DFT results

| crystal | symmetry | theory | maximum distance from Ru to its first-shell neighbors [Å] |
|---|---|---|---|
| TiRu6Si5 | Cmmm | r2SCAN | 3.032 |